Simulation summary

hexagonal Ta<sub>2</sub>Ti<sub>3</sub>CN<sub>4</sub> [P-6m2]; LDA; theoretical band gap E<sub>g</sub>: 0.00 eV
rhombohedral HgZn<sub>4</sub>SeTe<sub>4</sub> [R3m]; HISS+SOC; theoretical band gap E<sub>g</sub>: 0.75 eV
tetragonal TiNb<sub>2</sub>Ru<sub>5</sub>Al<sub>2</sub> [P4/mmm]; HSE; theoretical band gap E<sub>g</sub>: 0.00 eV
monoclinic C<sub>5</sub>Si<sub>3</sub> [Cm]; HSE; theoretical band gap E<sub>g</sub>: 2.07 eV
monoclinic AlBN<sub>2</sub> [Cm], -0.5% biaxial strain in the (010) plane; HSE12; theoretical band gap E<sub>g</sub>: 4.06 eV
trigonal Ga<sub>6</sub>Se<sub>5</sub>S [P3m1], at 6 GPa; r2SCAN+D3(BJ); theoretical band gap E<sub>g</sub>: 1.05 eV
Mg2LaHgP3 [P63/mmc]; PBE0; theoretical band gap E<sub>g</sub>: 1.16 eV
trigonal VHfWC<sub>3</sub> [P-3m1]; r²SCAN; theoretical band gap E<sub>g</sub>: 0.00 eV
rhombohedral ZrSe<sub>2</sub> [R-3m], at 4 GPa; r2SCAN0; theoretical band gap E<sub>g</sub>: 1.23 eV [experiment: ZrSe2 (phase not stated) at ambient pressure: band gap = 1.2 eV (single crystal, 298 K, indirect, E perpendicular to c, optical transmission)]
PbN3Cl [P21/m, #11], uniaxially strained by +2.4% along [001]; r²SCAN; theoretical band gap E<sub>g</sub>: 3.20 eV
cubic AlNbO<sub>4</sub> [F-43m]; PBEsol+U; theoretical band gap E<sub>g</sub>: 4.96 eV
LiIrSe2 (lithium iridium selenide) [R-3m]; DSH; theoretical band gap E<sub>g</sub>: 1.98 eV
CuAu-ordered GaAlN<sub>2</sub>, at 6 GPa; DD-r2SCANH; theoretical band gap E<sub>g</sub>: 5.04 eV
orthorhombic Ca<sub>2</sub>GeAl [Cmcm]; HSE12s; theoretical band gap E<sub>g</sub>: 0.00 eV
monoclinic Ta<sub>2</sub>CdCl<sub>6</sub> [C2/m], on the lattice of V2CdCl6; HISS; theoretical band gap E<sub>g</sub>: 0.00 eV
tetragonal Be<sub>2</sub>SnSiAs<sub>4</sub> [I-4], -1.6% biaxial strain in the (110) plane; GGA-PBEsol; theoretical band gap E<sub>g</sub>: 0.44 eV
orthorhombic Na<sub>4</sub>CsI<sub>5</sub> [Immm]; B3PW91; theoretical band gap E<sub>g</sub>: 4.77 eV
orthorhombic V<sub>5</sub>Ru [Cmmm], +1.5% biaxial strain in the (100) plane, other dimensions held; SG4; theoretical band gap E<sub>g</sub>: 0.00 eV
trigonal AlIn<sub>6</sub>GaN<sub>8</sub> [P3m1]; HISS; theoretical band gap E<sub>g</sub>: 1.76 eV
Sc2PdCu2 [I4/mmm]; HSE; theoretical band gap E<sub>g</sub>: 0.00 eV
CoPt3 [I4/mmm]; r2SCAN+SOC; theoretical band gap E<sub>g</sub>: 0.00 eV
Na2TeI6 [P-31m], on the lattice of Ag2TeI6; r2SCAN+D3(BJ); theoretical band gap E<sub>g</sub>: 1.96 eV
stannite Cu2ZnGeSe4 [I-42m], +2% biaxial strain in the (001) plane, other dimensions held; HSE; theoretical band gap E<sub>g</sub>: 0.77 eV [experiment: unstrained Cu2ZnGeSe4 (phase not stated): band gap = 1.63 eV (direct)]
tetragonal AlBP<sub>2</sub> [P-4m2], -1.5% uniaxial strain along [110]; r²SCAN; theoretical band gap E<sub>g</sub>: 0.76 eV